Calculated properties

1. RaCd2As2 in I4/mmm: DFT-HSE06 calculated band gap 0.50 eV
2. AgHgSbTe3 in Cc: DFT-PBE volume 36.4 Å³/atom